Simulation summary

According to HSE06@PBE, In2AlSb3 (space group I-4m2) (on the lattice of Ga2AlSb3) has a calculated smallest direct gap of 1.564 eV.
At the hybrid DFT (HSE06) level, CuAu-I Al0.5Ga0.5As shows a calculated smallest direct gap of 1.780 eV.
Experiment gives La2O3 (C-form, Ia-3) an optical gap of 5.6 eV (film, onset of strong absorption, UV absorption edge). At the HSE06@PBE level, hexagonal La2O3 (space group P-3m1) shows a calculated smallest direct gap of 5.817 eV.
According to PBE0@PBE, In2AlAs3 (space group I-4m2) has a calculated smallest direct gap of 1.590 eV.